Task: estimate the PET-OMAD-S (machine-learned potential) result for tetragonal Pd1 Ru1 [P4/mmm].
Answer: bulk modulus 262 GPa